Calculated properties

compound & system & theory & remark & result \\
\hline
amorphous SiO$_2$ with 4.1×10¹⁴ OH/cm² & reaction O-H* + Mo(MeCp)(CO)2(NO) → O-Mo(CO)2(NO)* + MeCpH (Mo(MeCp)(CO)2(NO) = dicarbonyl(methylcyclopentadienyl)(nitrosyl)molybdenum) at a full inhibitor layer of (dimethylamino)trimethylsilane (bound by SiMe3(NMe2) + H* → SiC3H9* + C2H7N; 2.8 per nm²), less one molecule per cell,, cell footprint 1.45 nm² & HSE06-D3(BJ)//r2SCAN+rVV10 & not checked against measurements; from a constrained structure, not a true saddle; one patch of a glass that a learned potential made; the slab has a lower form & E$_{TS}$ − E(separated reactants) 0.56 eV; barrier height measured from the adsorbed state 1.36 eV; transition-state energy difference between the inhibited and uninhibited surfaces (inhibited − uninhibited, each at its best site) 0.02 eV \\
m-HfO$_2$($\bar{1}$11) with surface hydroxyls present as bridging OH (2.3 nm⁻²) and terminal OH (2.3 nm⁻²) & reaction O-H* + MoO2Cl2 → O-MoO2Cl* + HCl at a full inhibitor layer of butanethiol (bound by BuSH + OH* → C4H9S* + H2O; 3.8 per nm²), cell footprint 1.31 nm² & ωB97M-V//r2SCAN+rVV10 & not checked against measurements; from a constrained structure, not a true saddle; the inhibitors move aside, over an unknown barrier; the products lie above the transition state & E$_{TS}$ − E(separated reactants) 0.28 eV; transition-state energy difference between the inhibited and uninhibited surfaces (inhibited − uninhibited, each at its best site) 2.02 eV \\
clean TiN(100) surface & reaction MoO2(acac)2 → MoO2(acac)* + acac* (MoO2(acac)2 = bis(acetylacetonato)dioxomolybdenum), cell footprint 1.78 nm² & r2SCAN+rVV10 & this method missed its lab check on barriers; a higher saddle may lie on the way; the saddle may be that of another motion & E$_{TS}$ − E(separated reactants) -4.56 eV \\
bare Ru(0001) & reaction HfCp2Me2 → Hf(C5H5)Me2* + C5H5* (HfCp2Me2 = bis(cyclopentadienyl)dimethylhafnium) at a full inhibitor layer of butanethiol (bound by BuSH → C4H9S* + ½ H2; 5.7 per nm²), 1.57 nm² cell & r2SCAN+rVV10 & not checked against measurements; a surface atom is drawn up, over an unknown barrier; from a constrained structure, not a true saddle & E$_{TS}$ − E(separated reactants) 6.14 eV; barrier height measured from the adsorbed state 6.70 eV \\